DFT results

formula	symmetry	case	method	remark	result
hydroxylated anatase TiO2(001), with 4.7 terminal OH per nm²	-	reaction O-Ti(OiPr)3* + H2O → O-Ti(OH)(OiPr)2* + iPrOH (co-reactant's ligand exchange; following O-H* + Ti(OiPr)4 → O-Ti(OiPr)3* + iPrOH; the grafted Ti is bonded to one O and one OH of the surface), 1.28 nm² cell	r2SCAN+rVV10	other bonds change too	zero-point correction to the reaction energy (from the separated reactants to the separated products) 0.07 eV
hydroxylated (-111) surface of monoclinic ZrO2, bearing 4.5 bridging OH groups per square nanometre	-	reaction (O)2Zr(C5H5)(NMe2)* + H2O → (O)2Zr(C5H5)(OH)* + HNMe2 (co-reactant's ligand exchange; following O-H* + ZrCp(NMe2)3 → O-Zr(C5H5)(NMe2)2* + HNMe2 and then O-H* + O-Zr(C5H5)(NMe2)2* → (O)2Zr(C5H5)(NMe2)* + HNMe2; the grafted Zr is bonded to three O of the surface), 1.33 nm² supercell	rev-vdW-DF2//r2SCAN+rVV10	not checked against measurements	adsorption energy before reaction (negative if bound) -1.00 eV; reaction energy (from the separated reactants to the separated products) -0.37 eV; reaction energy (from the separated reactants to the separated products, at the best site found) -0.63 eV; reaction energy (from the separated reactants to the adsorbed products, before desorption) -1.55 eV; desorption energy of the gaseous product 1.17 eV
low-density amorphous InGaZnO4 (5.53 g/cm³)	-	O atom (bonded to 2 In and 1 Ga; 3.02 Å from the defect) at an O vacancy holding two H (charge +2; as one H on metal and a hydroxyl; the missing O was bonded to 4 In; nearest metals In at 2.3 Å, In at 2.3 Å, In at 2.3 Å, In at 2.6 Å and Ga at 3.6 Å)	LAK on r2SCAN geometries	such values missed their lab check; a learned potential made the glass	quadrupole coupling C_Q of ¹⁷O 4.65 MHz
SiF3⁺ + OAc dissociation channel of isolated SiF3(OAc)⁺	-	-	ωB97M-V//ωB97X-D3(BJ)	not checked against measurements	dissociation energy at 0 K 3.79 eV
C	Fd-3m	Se at a substitutional site, charge-neutral	HSE	from a small supercell, whose images affect the defect strongly; rough, as an atom is too loosely held to be harmonic; rough, as it relaxed to another structure than r2SCAN's; that move may be an artifact of one k-point; rough, as its distortion may be an artifact of one k-point	stretching force constant between Se and C (the 2 nearest C) 18.9 eV/Å²; stretching force constant between Se and C (the 3rd nearest C) 9.9 eV/Å²; stretching force constant between Se and C (the 4th nearest C) 15.2 eV/Å²
(100) surface of Si0.5Ge0.5 in the 2×1 reconstruction with one H at each end of every dimer	-	etch step (*Ge)(*GeH)(*Si)SiH + H2O(g) → (*Ge)(*GeH)SiH(OH) + *SiH (H2O breaking the Si-Si back bond), central Si, starting bonds to H/Si/Ge/Ge = 1.49/2.36/2.40/2.45 Å, dissociation of the 2.36 Å bond, 1.22 nm² per cell	rev-vdW-DF2//r2SCAN+rVV10	not checked against measurements; one random arrangement of the alloy	adsorption energy before reaction (negative if bound) -0.22 eV; reaction energy (from the separated reactants to the product) -0.13 eV; reaction energy (from the separated reactants to the product, at the best site found) -0.18 eV
Si	-	Ga at a substitutional site adjacent to the C interstitial, lowest-energy structure taken separately for each charge	r²SCAN	-	relaxation volume (charge 0) 10.8 Å³; slope of the formation energy with tensile biaxial strain in the (001) plane (charge 0, minimum over orientations) -158 meV/%; slope of the formation energy with tensile biaxial strain in the (001) plane (charge 0, maximum over orientations) 68 meV/%; slope of the formation energy with tensile strain under uniaxial stress along [110] (charge 0, minimum over orientations) -74 meV/%; slope of the formation energy with tensile strain under uniaxial stress along [110] (charge 0, maximum over orientations) 98 meV/%
a-SiO2 terminated by OH at an areal density of 4.1 nm⁻²	-	band of the wag of SiH2 bonded to two O (mixed with the bend of OH bonded to Si; antisymmetric Si-O stretch of O bonded to two Si; one mode per cell) at the reacting site after the step O-H* + O-SiH3* → (O)2SiH2* + H2 (earlier: SiH3(NiPr2) binds at O-H and loses NiPr2 as HNiPr2), 1.5 nm² surface cell	r2SCAN+rVV10	not checked against measurements; one small patch, and a learned potential made the glass; the product may have lower forms	infrared intensity (per cell, field normal to the surface) 12 km/mol